MoSi2 (I4/mmm) by PBEsol + non-self-consistent spin-orbit coupling on rescaled r²SCAN geometries => DOS_bulk(E_F) 0.0800 states/(eV atom)
Si0.5Ge0.5(100)-(2×1), with one F on each dimer atom, etch step (*Si)GeF3 + *Si-F → *Si + *Si + GeF4(g) (GeF4 leaving, with a neighbour's F; once the site has reacted with 2 F2), initial first coordination shell of one Ge: F at 1.70, 1.74, 1.75 Å and Si at 2.38 Å, in-plane cell area 1.22 nm² by HSE06-D3(BJ)//r²SCAN+rVV10 with a ωB97M-V cluster correction (remark: r2SCAN+rVV10 missed its lab check on barriers; a higher saddle may lie on the way; a lower path may exist; one random arrangement of the alloy; other bonds change too; the saddle covers only a later part of the step; the saddle covers only part of the step) => reverse barrier from an intermediate 0.87 eV
SiO2/Si0.75Ge0.25(001) strained to Si, O atom (bonded to 2 Si at 1.62 to 1.64 Å with an angle of 133°; 3.4 Å from the defect's centre; 3.0 Å into the amorphous SiO2 from the interface) at an O vacancy (charge 0; 0.7 Å into the amorphous SiO2 from the interface) in a stack by r²SCAN ΔSCF on HSE06 geometries (remark: atoms' shifts narrowly missed their lab check; one small model of the interface; the alloy is an ordered stand-in) => E_B(O 1s, with defect) − E_B(O 1s, same atom without defect) 0.01 eV
Al-terminated γ-TiAl(110) surface with adsorbed Al(N(CH3)2)(CH3) by rev-vdW-DF2 (remark: this method missed its lab check) => formation energy relative to Al(s), CH4(g), NH3(g) and H2(g) 0.44 eV